Calculated properties

A H interstitial complexed with Mg incorporated on the B sublattice (H$_\text{i}$–Mg$_\text{B}$) in BN [F-43m] (charge +1, spin 1/2, about Cs symmetry, nucleus: B with 4 N at 1.52 to 1.57 Å, 1.52 Å from the atom with the most spin, mean of 2 alike) was studied in HSE06 (remark: probably depends on the cell's size; in a test radical the isotropic part was over 25% off the all-electron value), where its A(¹¹B) principal value (smallest in magnitude) equals -12.2 MHz, its middle ¹¹B hyperfine tensor eigenvalue (ordered by magnitude) equals -15.4 MHz, its largest-magnitude principal value of the ¹¹B hyperfine tensor equals -17.6 MHz and its core spin-polarisation contribution to the ¹¹B Fermi contact term equals 0.48 MHz. Zr diffusion via vacancies in NbB$_{2}$ [P6/mmm] (on Nb's site, paired with a vacancy of Nb) was studied in RPBE on r2SCAN geometries (remark: the same calculation in r2SCAN missed its lab check), where its activation energy of diffusion at a fixed vacancy concentration equals 5.92 eV. Within rev-vdW-DF2, SiH$_{3}$N(CH$_{3}$)$_{2}$ adsorbate on Ni/Si-terminated NiSi(111) with a preadsorbed iPr-amd density of 1.3 nm⁻² (1.54 nm² cell, iPr-amd: N,N'-diisopropylacetamidinate) (remark: an adsorbed state may be short-lived) is found to have a d$_{min}$(N–Si), adsorbate N to surface Si of 2.04 Å, a d_C–N of the adsorbed species of 1.50 Å, a d_N–Si of the adsorbed species of 1.84 Å and a maximum Si-H bond length within the adsorbate of 1.50 Å. gaseous ZrCl3(NEtMe) (name: trichloro(ethylmethylamido)zirconium) was studied in binary-encounter-Bethe (BEB) theory on G0W0 levels//ωB97X-D3(BJ) (remark: not checked against measurements), where its total electron impact ionisation cross-section at 10 eV equals 0.0627 Å², its total electron impact ionisation cross-section at 12 eV equals 0.467 Å², its total electron impact ionisation cross-section at 15 eV equals 3.54 Å², its total electron impact ionisation cross-section at 20 eV equals 9.56 Å², its total electron impact ionisation cross-section at 30 eV equals 17.8 Å² and its total electron impact ionisation cross-section at 50 eV equals 24.3 Å². interstitial O in amorphous In-Zn oxide (In:Zn = 1:3) (at a site where it rests at charge 0 as a peroxide ion, with O bonded to Zn at 1.98 Å, Zn at 2.00 Å, and O bonded to Zn at 1.99 Å, In at 2.14 Å, Fermi level at the conduction band minimum, against ½O2) was studied in HSE06 (remark: a learned potential made the glass; not checked against measurements, and a related check on crystals missed; one site in one model; includes a lasting rearrangement of the glass), where its ΔE$_{f}$ (charge -2) equals -0.27 eV. an As vacancy in the interface region of Al$_{2}$O$_{3}$ on As-terminated In$_{0.5}$Ga$_{0.5}$As(001) (3.8 Å into the In0.5Ga0.5As from interface 1, the upper As-terminated (001) face of In0.5Ga0.5As against Al2O3, at a site bonded to 2 Ga + 2 In) was studied in HISS (remark: one site in one model; includes a wider rearrangement of the stack; not converged with the cell's size; the same calculation in HSE06 missed its lab check), where its effective Hubbard correlation energy U of the defect at charge 0 equals -0.25 eV and its effective Hubbard correlation energy U of the defect at charge -1 equals 0.43 eV. single Cl atom adsorbed on θ-CuAl$_{2}$(001) (Al termination) bearing 19.2 preadsorbed H per nm² (1.46 nm² cell) was studied in rev-vdW-DF2 (remark: the surface itself rearranges), where its d$_{min}$(Cl–Al), adsorbate Cl to surface Al equals 2.16 Å. F incorporated on the O sublattice (F$_\text{O}$) in Si$_{2}$N$_{2}$O [Cmc2$_{1}$] (net spin 1 μB at charge 0 and 0 μB at charge -1, in a metastable form at charge 0) was studied in r2SCAN (remark: one charge is never the lowest (negative U); it has rearranged away from the named sites; such values missed their lab check), where its E$_{rel}$ (q = 0, from the q = -1 geometry) equals 1.81 eV and its E$_{rel}$ (q = -1, from the q = 0 geometry) equals 3.21 eV. A Cl atom (in Cl2HSi; bonded to Si; accepting an H bond from O; one of 2 alike) of reacted SiHCl3 (split into Cl2HSi (on O) and Cl (on La)) on hexagonal La$_{2}$O$_{3}$(0001) hydroxylated to 10.0 OH groups/nm² (coverage 0.83 per nm²) was studied in PBEsol ΔSCF on r2SCAN+rVV10 geometries (remark: not checked against measurements; one of several forms of this termination; the surface is metastable, as it has a lower form; other products may be lower; a little less sure, as it converged slowly), where its Cl 2p3/2 core-electron binding energy shift (ΔCEBE) relative to Cl bound to Si in an isolated SiHCl$_{3}$ molecule equals -2.61 eV. Within r2SCAN+rVV10, the reaction C3H8(g) → CH(CH3)2* + H* (dissociative adsorption; CH(CH3)2 goes to the In atom and H to the N atom) at two bonded surface atoms (bare In and bare N) on InN(10-10) surface without adsorbates (1.61 nm² cell) is found to have a d_C-In (new bond, final state) of 2.19 Å and a d_H-N (new bond, final state) of 1.02 Å. gaseous Ge(SiCl3)Cl3 (name: trichloro(trichlorosilyl)germane) was studied in binary-encounter-Bethe (BEB) theory on G0W0 levels//ωB97X-D3(BJ) (remark: not checked against measurements), where its rate coefficient for ionization by electron impact (Maxwell–Boltzmann distribution, k_BT_e = 2 eV) equals 3.8e-16 m³/s, its rate coefficient for ionization by electron impact (Maxwell–Boltzmann distribution, k_BT_e = 3 eV) equals 4e-15 m³/s, its rate coefficient for ionization by electron impact (Maxwell–Boltzmann distribution, k_BT_e = 5 eV) equals 3.1e-14 m³/s and its rate coefficient for ionization by electron impact (Maxwell–Boltzmann distribution, k_BT_e = 10 eV) equals 1.7e-13 m³/s. The etch step (*Si)(*SiH)2Si(NH2) + H2O(g) → (*Si)(*SiH)Si(NH2)(OH) + *SiH2 (H2O breaking the Si-Si chain bond) on (110)-oriented silicon in which every top surface atom carries one H atom (1.25 nm² cell) was studied in RPBE//r2SCAN+rVV10 (remark: not checked against measurements), where its initial-state adsorption energy E$_{ad}$ (negative for binding) equals -0.10 eV, its energy of reaction (infinitely separated reactants to product) equals 1.05 eV and its net energy change from non-interacting reactants to product at the preferred site among those tested equals 1.03 eV. Zr incorporated on the Si sublattice complexed with S incorporated on the O sublattice (Zr$_\text{Si}$–S$_\text{O}$) in alpha-quartz SiO$_{2}$ [P3$_{2}$21] (charge -1, spin 1/2, about C1 symmetry, nucleus: Zr with 3 O at 1.97 to 2.00 Å and 1 S at 2.47 Å, part of the defect and with the most spin) was studied in r2SCAN on HSE06 geometries (remark: hardly checked against measurements for such a metal; much of the isotropic part may be the PAW potential's error; the isotropic part is numerically unsure by about 3 MHz; the orbital term is left out, and may be large; the isotropic part lacks core polarization; in a test radical the isotropic part was over 25% off the all-electron value), where its a$_{iso}$(⁹¹Zr) equals -201 MHz. Within r2SCAN+rVV10, the etch step CH2F2(g) → CH2F (on 1 Al and 1 O) + F (on 1 Al) (CH2F2 breaking its C-F bond) on Al$_{2}$O$_{3}$(1-102) (α phase, clean surface) (1.22 nm² cell) (remark: not checked against measurements) is found to have an energy barrier from the adsorbed reactants to the transition state of 1.50 eV, an E(TS) − E(separated reactants) of 0.51 eV and a reverse barrier of 2.55 eV. Au substituting for Zr in amorphous Ru$_{50}$Zr$_{50}$ (mean over sites) was studied in r2SCAN (remark: not checked against measurements; a learned potential made the glass; only 1 site gave a value), where its site-substitution energy against elemental bulk Au and Zr equals 1.16 eV. Within r2SCAN+rVV10, F-covered 4H-SiC(11-20) (bare starting surface, 14.9 F nm⁻²) (1.07 nm² cell) (remark: a rebuilt layer, which a real surface needn't reach; this method missed its lab check on level shifts) is found to have a highest occupied energy level in the top half of the slab with respect to vacuum of -6.76 eV and a LUMO energy of the top half of the slab with respect to the vacuum level of -6.21 eV.